Simulation summary

a-InGaZnO4 (low density, 4.75 g/cc), O vacancy (charge +1) by r2SCAN (remark: not checked against measurements; a learned potential made the glass; such forms are almost never the stable ones; some sites may ionize in a larger cell) → site-averaged root-mean-square width of the overall ESR hyperfine envelope from In, Ga and H nuclei (33 sites) 282.6 mT, rms width of the whole ESR spectrum from In, Ga and H hyperfine splittings (smallest of 33 sites) 53.8 mT, total In, Ga and H hyperfine broadening of the ESR signal (1σ), highest of 33 sites 712.4 mT, SD (1σ) of the rms width of the whole EPR hyperfine pattern (In, Ga and H nuclei, 33 sites) 173.0 mT
a-In-Zn-O (cation ratio In:Zn = 5:1), O vacancy holding one H (charge 0; with one electron trapped on metals) by r2SCAN (remark: not checked against measurements; a learned potential made the glass; such forms are almost never the stable ones; most sites may ionize in a larger cell; some sites ionize in HSE06; some sites have a separate and much higher structure than the next lower charge's) → site-averaged root-mean-square width of the overall ESR hyperfine envelope from In, Ga and H nuclei (7 sites) 300.7 mT, rms width of the whole ESR spectrum from In, Ga and H hyperfine splittings (smallest of 7 sites) 168.8 mT, total In, Ga and H hyperfine broadening of the ESR signal (1σ), highest of 7 sites 427.3 mT, SD (1σ) of the rms width of the whole EPR hyperfine pattern (In, Ga and H nuclei, 7 sites) 97.8 mT